Simulation summary

Within HSE06, a Cu5PdZn6(010) slab (Cmmm) (t_film = 11.4 Å) is found to have a mean density of states in a window of roughly ±0.2 eV centred on EF of 0.312 states/eV per atom. an In6LaY2(10-10) slab (P6/mmm) (t_film = 22.1 Å) was studied in PET-OMAD-S (machine-learned potential), where its γ_surf equals 0.68 J/m2. HgS3Zn2 (Cmc21) was studied in PET-OMat-S (machine-learned potential), where its Debye temperature ΘD from the average sound velocity equals 260.6 K. Within r²SCAN+rVV10, a neutral vacancy on the tellurium sublattice (site 2 of 5) in ordered Mg0.4Cd0.6Te (Cm) (supercell size: 30 atoms, reference: pure elements) (remark: doubtful: it includes the strain energy of another functional's geometry) is found to have an energy of formation of 3.55 eV. LaRh4Sb3Sr2 (P-4m2) was studied in optB88-vdW, where its mean density of states in a window of roughly ±0.4 eV centred on EF equals 0.674 states/eV per atom. Al2Mn2V3 (R-3m) was studied in r²SCAN (remark: doubtful), where its mean density of states in a window of roughly ±0.4 eV centred on EF equals 0.664 states/eV per atom, its spin polarization near EF equals 19.19 % and its largest single-site spin moment (m_max) equals 2.881 μB. Within MACE-MPA-0 (machine-learned potential), Al10Co4Ir3NiPt2 (Cm) is found to have a volume of 13.0 Å³/atom. A neutral yttrium-on-tin antisite in PSnTe2Y4 (P2/m) (supercell size: 32 atoms, reference: pure elements) was studied in PET-OMAD-S (machine-learned potential), where its energy of formation equals 4.26 eV. Within LDA, a neutral P vacancy (site 1 of 4) in Ga3Al3P4As2 (P3m1) (48-atom cell, from the pure elements) (remark: doubtful: it includes the strain energy of another functional's geometry) is found to have an energy of formation of 3.34 eV. Within r²SCAN+SOC, the (11-20) surface of Ta3TiC4 (R-3m) (6.2 Å film) is found to have an E_vac − EF of 4.16 eV. Co2MoRh (P3m1) was studied in r²SCAN, where its mean density of states in a window of roughly ±0.2 eV centred on EF equals 0.813 states/eV per atom, its Fermi-surface average of vF equals 3.576 10⁵ m/s, its spin polarization near EF equals -40.97 % and its largest single-site spin moment (m_max) equals 2.049 μB. Within LDA, a neutral vacancy on the platinum sublattice (site 3 of 4) in ordered PtGe0.5Si0.5 (Pmc21) (supercell size: 32 atoms, reference: pure elements) (remark: doubtful: it includes the strain energy of another functional's geometry) is found to have an energy of formation of 1.85 eV. The (100) surface of Hf3Al2 (P42/mnm) (7.5 Å film) was studied in PET-MAD-S 1.6 (machine-learned potential), where its γ_surf equals 2.20 J/m2. Within HSE06, a PS3Tl(110) slab (Immm) (t_film = 5.1 Å) is found to have a γ_surf of 0.03 J/m2. CoFe2Mn (P-6m2) was studied in SevenNet-l3i5 (machine-learned potential), where its lowest ω_opt(Γ) (< 0 if imaginary) equals -93.10 cm^-1. Within AM05, the (110) surface of VMo8 (I4/mmm) (13.2 Å film) is found to have an E_vac − EF of 4.22 eV. A neutral vacancy on the boron sublattice in B4Co3Fe4Ni (Amm2) (36-atom simulation cell) was studied in r²SCAN, where its mean density of states in a window of roughly ±0.4 eV centred on EF equals 0.564 states/eV per atom, its spin polarization near EF equals -50.46 %, its total spin moment ms of the cell equals 42.8 μB and its largest single-site spin moment (m_max) equals 2.744 μB. The (010) surface of NaLiZnSe2 (C2/m) (4.0 Å film) was studied in HSE06, where its mean nearest-neighbor separation equals 2.441 Å, its distance between the top and bottom atomic planes of the slab equals 2.233 Å and its minimum interatomic distance equals 2.305 Å. The (010) surface of CuZn3Ga (Cmcm) (5.7 Å film) was studied in HSE06 (remark: doubtful), where its mean density of states in a window of roughly ±0.2 eV centred on EF equals 0.214 states/eV per atom. a PtRu(110) slab (P4/mmm) (t_film = 5.7 Å) was studied in PBEsol, where its E_vac − EF equals 5.24 eV. Within r²SCAN, an AuMg2Rh(110) slab (P4/mmm) (t_film = 9.1 Å) is found to have a mean nearest-neighbor separation of 2.684 Å, a distance between the top and bottom atomic planes of the slab of 6.931 Å and a minimum interatomic distance of 2.599 Å. Within MGGAC, ZrS2Br2 (P-1) (remark: doubtful) is found to have an electron band mass of 2.83 mₑ. The (11-20) surface of YScCS (P63mc) (7.1 Å film) was studied in PBEsol, where its electron affinity χ equals 2.75 eV. a GeS2(010) slab (Fdd2) (t_film = 9.4 Å) was studied in r²SCAN, where its γ_surf equals 0.32 J/m2.